{"formula": "V_Ga near the Al₂O₃/GaN(0001) interface", "case": "interface 1 (Al₂O₃ on Ga-polar GaN(0001)), 0.8 Å into the GaN", "xc": "r2SCAN meta-GGA", "remark": "one site in one model; the defect moves or rebonds away from this site; includes a wider rearrangement of the stack; the same calculation in HSE06 missed its lab check", "ε(+3/+2) − E_VBM, GaN [eV]": 0.94, "ε(+2/-1) − E_VBM, GaN [eV]": 1.02, "ε(+2/-2) − E_VBM, GaN [eV]": 1.06}
{"formula": "a Ga vacancy near the interface of pseudomorphic Al0.5Ga0.5N on GaN(0001)", "case": "4.1 Å into the Al0.5Ga0.5N from interface 1, the Ga face, (0001), of GaN against Al0.5Ga0.5N, at a site bonded to 4 N", "xc": "TASK", "remark": "one site in one model; a metastable level in HSE06; the defect moves or rebonds away from this site; the same calculation in HSE06 missed its lab check", "ε(+3/+2) − E_VBM, GaN [eV]": 0.45}
{"formula": "Ga dangling bond (backed by three N) with added NH2 near the interface of Al2SiO5 on GaN(0001)", "case": "interface 1 (Al₂SiO₅ on Ga-polar GaN(0001)), 0.8 Å into the GaN", "xc": "r2SCAN meta-GGA", "remark": "one site in one model; one charge is only metastable; a lower structure may be missing; the passivant also bonds to other atoms; its depth differs with its charge; the same calculation in HSE06 missed its lab check", "ε(+1/0) − E_VBM, GaN [eV]": -0.10}
{"formula": "V_O near the HfO₂/GaN(0001) interface", "case": "3.7 Å from the Ga-face GaN (0001) interface (interface 1) into the amorphous HfO₂, bonded to 3 Hf", "xc": "r2SCAN meta-GGA", "remark": "one site in one model; one charge is only metastable; includes a wider rearrangement of the stack; not converged with the cell's size; a lower structure may be missing; the same calculation in HSE06 missed its lab check", "ε(+2/+1) − E_VBM, GaN [eV]": 3.58}
{"formula": "an N vacancy with added H and F near the interface of Si3N4 on the polar faces of GaN", "case": "1.4 Å into the GaN from interface 1, the Ga face, (0001), of GaN against Si3N4", "xc": "HSE06 hybrid DFT", "remark": "one site in one model; this method missed its lab check", "ε(+3/+1) − E_VBM, GaN [eV]": 2.05}
{"formula": "(V_N + H) near the interface of polar-oriented GaN with overlying SiO₂", "case": "interface 1 (SiO₂ on Ga-polar GaN(0001)), 3.9 Å into the GaN", "xc": "HISS", "remark": "one site in one model; a metastable level in HSE06; the same calculation in HSE06 missed its lab check", "ε(+1/0) − E_VBM, GaN [eV]": 2.33}
{"formula": "a Ga vacancy near the interface of pseudomorphic Al0.25Ga0.75N on GaN(0001)", "case": "3.6 Å into the GaN from interface 1, the Ga face, (0001), of GaN against Al0.25Ga0.75N, at a site bonded to 4 N", "xc": "HISS", "remark": "one site in one model; a metastable level in HSE06; the defect moves or rebonds away from this site; the same calculation in HSE06 missed its lab check", "ε(+3/+2) − E_VBM, GaN [eV]": 1.57}